First-principles data

Within DFT (PBEsol), Sr<sub>4</sub>Ti<sub>3</sub>O<sub>10</sub> (Ruddlesden-Popper) ((001) film clamped to the lattice of SrMoO3, space group Aea2, the ideal Ruddlesden-Popper cell's axes a ≤ b) (remark: not checked against measurements; the cell is polar, so this may be a frozen ferroelectric's response) is found to have an ionic polarization calculated from formal charges of 16.0 μC cm⁻².

Within scalar-relativistic ωB97M-V, a free pair of neutral beryllium and cadmium atoms (head-on impact, CM-frame energies, lowest electronic state obtained) (remark: not checked against measurements) is found to have a closest-approach distance at 1 eV of 2.082 angstrom, a closest-approach distance at 3 eV of 1.762 angstrom, a closest-approach distance at 10 eV of 1.382 angstrom, a closest-approach distance at 30 eV of 1.067 angstrom, a closest-approach distance at 100 eV of 0.792 angstrom and a closest-approach distance at 300 eV of 0.568 angstrom.

Within optB86b-vdW on r2SCAN geometries, Ni diffusing by the vacancy mechanism in W (tungsten) (space group Im-3m) (substituting for W, as a complex with a vacant W site) (remark: not checked against measurements) is found to have an E<sub>m</sub> (3D) of 1.59 eV, an energy of the highest solute–vacancy exchange transition state above the lowest-energy solute–vacancy pair of 0.62 eV and a vacancy–solute binding energy, positive for attraction of 0.22 eV.

Within r2SCAN meta-GGA, Ni on the Mo site at the (112)[1-10] symmetric tilt grain boundary in C11b MoSi<sub>2</sub> (most favorable segregation site, 1 solute per 0.82 nm²) is found to have a distance from the Ni solute to the nearest Si atom of 2.37 angstrom, a distance from the Ni solute to the nearest Mo atom of 2.96 angstrom, an atoms-in-molecules (AIM) charge of the Ni solute atom of -0.30 e and a Voronoi polyhedral volume of the Ni solute atom of 13.4 Å³.

An O atom (bonded to 1 In and 2 Ga; 3.19 Å from the defect) at an O vacancy (charge 0; the missing O was bonded to 1 In and 2 Ga; nearest metals Ga at 1.4 Å, Ga at 1.7 Å, In at 2.3 Å, Ga at 3.5 Å and Zn at 3.6 Å) in amorphous indium gallium zinc oxide with an atomic ratio of In:Ga:Zn = 2:3:1 was studied in LAK on r2SCAN geometries (remark: such values missed their lab check; a learned potential made the glass), where its electric quadrupole coupling constant C_Q of the O-17 nucleus equals 5.71 MHz.

Within LC-ωPBE-D3(BJ)/SMD//B3LYP-D4, the aqueous cleavage of the Si-O bond of Si(OH)2-O in the ring Si(OH)2O(SiH2O) (a cluster model of strained SiO2) by water (helped by H3PO4) (3 additional explicit water molecules, 1 M etchant, associative mechanism) (remark: this method missed its lab check) is found to have an effective activation Gibbs energy at 25 °C (maximum rise above the lowest preceding minimum, reactants included) of 37.2 kJ/mol and a per-bond log10 TST rate (rate in s⁻¹) for 1 M etchant at T = 25 °C of 6.3.

Within HSE06 on r2SCAN geometries, an O vacancy holding one H (charge 0; as H on metal; the missing O was bonded to 2 Ga and 1 Zn; nearest metals Ga at 1.7 Å, Ga at 2.1 Å, Zn at 2.2 Å, Ga at 3.1 Å and Ga at 3.3 Å) in Ga-Zn-O in the amorphous phase (Ga:Zn at. ratio 2:1) (remark: not checked against measurements; a learned potential made the glass; it may ionize in a larger cell; this form is never the stable one in HSE06) is found to have a standard deviation of the full EPR spectrum due to In, Ga and H hyperfine splittings of 140.0 mT, a square root of the second central moment of the full EPR spectrum due to In, Ga and H hyperfine interactions without the nucleus contributing most of 2.6 mT and an unpaired-spin participation ratio relative to the cell size (about 170 atoms) of 0.025.

Within LAK on r2SCAN geometries, an O atom (bonded to 2 In and 1 Ga; 3.38 Å from the defect) at an O vacancy holding two H (charge 0; as two H on metals; the missing O was bonded to 3 In and 1 Ga; nearest metals Ga at 1.9 Å, In at 2.3 Å, In at 2.4 Å, In at 2.8 Å and In at 3.6 Å) in reduced-density amorphous InGaZnO<sub>4</sub> (ρ = 5.53 g cm⁻³) (remark: such values missed their lab check; a learned potential made the glass; includes a lasting rearrangement of the glass) is found to have an electric quadrupole coupling constant C_Q of the O-17 nucleus of 4.75 MHz.

rutile TiO2 with 1 Sc for Ti and 1 Sb for Ti in 8 formula units (lowest arrangement found, stress-free, space group C2/m, the ideal rutile cell's axes a ≤ b) was studied in r2SCAN+rVV10 (remark: this method missed its lab check; undoped rutile TiO2 comes out much too soft), where its wavenumber of the soft transverse optical phonon polarised along a equals 119 cm⁻¹, its frequency of the soft mode polarized along b equals 119 cm⁻¹, its soft TO mode frequency for E ∥ c equals 80 cm⁻¹, its soft-mode share of the a-axis lattice permittivity equals 0.25, its soft-mode fraction of the ionic dielectric tensor component ε<sub>ion</sub>,bb equals 0.25 and its fraction of the c-axis ionic permittivity due to the soft mode equals 0.83.

Within DFT-LDA, monoclinic ZrO<sub>2</sub> (P21/c) alloyed with La and Nb at 3.12% and 3.12% of the metal sites, respectively (fully relaxed Zr<sub>30</sub>LaNbO<sub>64</sub> supercell, one special quasi-random structure) (remark: not checked against measurements) is found to have an energy referenced to the polar Pca21 structure of -30.8 meV per formula unit.

Within PBEsol ΔSCF on HSE06 geometries, an O atom (bonded to 2 Si at 1.61 to 1.67 Å with an angle of 125°; 2.3 Å from the defect's centre; 0.8 Å into the amorphous Si3N4 from the interface) at a Si dangling bond (backed by two N and one O) with added Cl (charge 0; 0.1 Å into the amorphous SiO2 from the interface) in a stack of SiO<sub>2</sub> film on Si<sub>3</sub>N<sub>4</sub> (remark: atoms' shifts narrowly missed their lab check; one small model of the interface; includes this model's interface dipole) is found to have an O 1s binding energy shift relative to the average inside the defect-free amorphous SiO<sub>2</sub> of -0.34 eV, an O 1s initial-state shift with respect to the average binding energy in the interior of the amorphous SiO<sub>2</sub> without the defect of 0.34 eV and a final-state shift ΔE<sub>FS</sub>(O 1s) vs. the mean line inside a-SiO<sub>2</sub> without the defect of -0.68 eV.

A Si atom (bonded to N and 3 C) of intact adsorbed SiMe3(NMe2) on hydroxylated monoclinic ZrO2(-111), with 4.5 bridging OH per nm² (coverage 0.75 per nm²) was studied in r2SCAN ΔSCF on r2SCAN+rVV10 geometries (remark: not checked against measurements; a bond of the surface opens), where its Si 2p3/2 core-level shift (CLS) referenced to Si with one N and 3 C neighbors in the free SiMe3(NMe2) molecule equals -0.23 eV, its initial-state part of the Si 2p3/2 shift (relative to Si bonded to N and 3 C in gaseous SiMe3(NMe2)) equals 0.84 eV and its final-state (screening) part of the Si 2p3/2 shift (relative to Si bonded to N and 3 C in gaseous SiMe3(NMe2)) equals -1.07 eV.

Within r2SCAN+rVV10, the reaction C2H5* → H* + C2H4(g) (β-hydride elimination; the group's β H atom goes to a surface Ga atom that is two bonds from its site) at two bonded surface atoms (Ga-C2H5 and N-H) on otherwise adsorbate-free GaN(10-10) surface (1.32 nm² surface cell) is found to have a bond distance of the new H-Ga bond in the product state of 1.55 angstrom.

SiH<sub>2</sub>I<sub>2</sub> on Co/Si-terminated CoSi(100) was studied in RPBE//rev-vdW-DF2 (remark: the same calculation in rev-vdW-DF2 missed its lab check; an adsorbate has partly split; some starts fell apart, so it may be short-lived), where its E<sub>ads</sub> (negative if bound) equals -1.22 eV and its energy of formation from HI(g), SiH<sub>4</sub>(g) and H<sub>2</sub>(g) equals -2.45 eV.

Within PBEsol on HSE06 geometries, the F–N complex (F<sub>C</sub>–N<sub>i</sub>) in 4H-silicon carbide (space group P6<sub>3</sub>mc) (4H polytype, charge +1, spin 1/2, on the hexagonal site of C, about Cs symmetry, nucleus: C with 4 Si at 1.87 to 1.90 Å, 2.53 Å from the atom with the most spin) (remark: a lower, rearranged state exists) is found to have a ¹³C isotropic hyperfine parameter a<sub>iso</sub> of 25.2 MHz, a b(¹³C) (where A∥ = a + 2b) of 10.2 MHz and a Voronoi spin population of the atom of 0.095 electrons.

Within ωB97M-V/C-PCM//B3LYP-D4, the aqueous cleavage of the Si-N bond of Si(SiH3)(NH2)2-NHSiH3 (a cluster model of silicon-rich nitride) by F⁻ (3 additional explicit water molecules, 1 M etchant, associative mechanism) (remark: this method missed its lab check; the change with temperature is unreliable; the vibrations don't confirm a saddle; ωB97M-V's Si-N barriers are far below those from measured etch rates) is found to have a per-bond log10 TST rate (rate in s⁻¹) for 1 M etchant at T = 80 °C of -1.3.

the gas-phase reaction ZnCl(NHtBu) → ZnCl(NH2) + Me2C=CH2 was studied in ωB97M(2)//PBE0-D3(BJ) (remark: not checked against measurements), where its ΔH(298 K) of reaction equals 67.7 kJ/mol.

Within PBE0-D3(BJ)//ωB97X-D3(BJ), the gas-phase reaction HF + Si(OH)(OSiH3)3 → H2O + SiF(OSiH3)3 (second reactant: a molecular model of a lone silanol; surface modeled: silica) (remark: not checked against measurements) is found to have a singlet TS enthalpy relative to isolated reactants (T = 298 K) of 61.4 kJ/mol.

S at the Σ9 (221)[1-10] symmetric tilt grain boundary in fcc Ir (substituting for Ir 0.9 Å from the boundary plane, one solute atom per 0.89 nm²) was studied in r2SCAN meta-GGA (remark: this method missed its lab check; the solute relaxes over 1 Å off that site), where its E<sub>seg</sub> relative to a substitutional site in bulk Ir (negative if bound) equals -1.28 eV.

Within LAK ΔSCF on r2SCAN geometries, an O atom (neighbours Ga at 1.84 Å (which has 4 O), Ga at 1.91 Å (3 O), Ga at 1.96 Å (5 O); 3.35 Å from the defect) at an O vacancy holding one H (charge -1; as H on metal; the missing O was bonded to 3 Ga; nearest metals Ga at 1.6 Å, Ga at 1.8 Å, Ga at 2.1 Å, Ga at 3.4 Å and Ga at 3.4 Å) in amorphous Ga-Zn oxide (Ga:Zn = 5:1) (remark: not checked against measurements; a learned potential made the glass; metals trap two of the electrons, and in HSE06 such forms are almost never as stable as charge +1; without the cell's charged background, about 0.2 eV higher per unit of positive charge) is found to have an O 1s binding energy relative to the average for oxygen in the defect-free film of -0.22 eV.

Within r2SCAN meta-GGA, a Zn atom (bonded to 4 O; 2.35 Å from the defect) at interstitial H (charge +1; as a hydroxyl; nearest metals Zn at 2.2 Å, Zn at 2.4 Å, Ga at 2.4 Å, Zn at 2.5 Å and Zn at 2.5 Å) in amorphous In-Ga-Zn oxide (In:Ga:Zn = 1:3:2) (remark: not checked against measurements; a learned potential made the glass; without the cell's charged background, about 0.2 eV higher per unit of positive charge; with the core hole its sign may differ) is found to have an initial-state chemical shift of the Zn 1s binding energy from its mean in the defect-free film of 0.19 eV and a Zn 1s BE shift (initial state only, same atom, defective minus pristine) of -0.09 eV.

An O atom (neighbours In at 2.10 Å (which has 5 O), In at 2.18 Å (5 O), In at 2.18 Å (5 O), In at 2.52 Å (6 O)) in amorphous indium gallium zinc oxide with an atomic ratio of In:Ga:Zn = 10:1:1 (quenched sample no. 3, free of defects, convolved with a 1 eV broadening function, energies calibrated on the observed peak of ZnO) was studied in LAK with a full core hole on r2SCAN geometries (remark: such values missed their lab check; a learned potential made the glass), where its O K-edge absorption onset at a cross section of 0.25 Mb equals 531.52 eV, its center of mass of the O K-edge XAS spectrum between 528 and 548 eV equals 538.36 eV, its position of the 1st of 3 absorption peaks at the O K edge equals 533.2 eV, its O K-edge absorption peak energy (2nd of 3 peaks) equals 535.9 eV and its hν at O K-edge XAS peak 3 of 3 equals 537.5 eV.

Within r2SCAN with semicore states, an O atom (bonded to 1 Ga and 3 Zn at 1.90 to 2.16 Å) in Ga-Zn-O in the amorphous phase (Ga:Zn at. ratio 1:5) (quenched structure 2, no defects) (remark: such values missed their lab check; a learned potential made the glass) is found to have an electric quadrupole coupling constant C_Q of the O-17 nucleus of -2.90 MHz.

the reaction SiCl2* → SiCl* + Cl* on Si-terminated C54-TiSi2(111) precovered with 17.6 Si per nm² (1.36 nm² cell) was studied in harmonic transition-state theory on optB88-vdW//rev-vdW-DF2 (remark: the same calculation in rev-vdW-DF2 missed its lab check on clean surfaces' barriers; the layer has a lower arrangement that the search missed; the surface itself rearranges; the layer rearranges into a lower form than its reference; the search may have missed a lower arrangement of the layer), where its reactive sticking coefficient at 300 °C (log10) equals 0.0.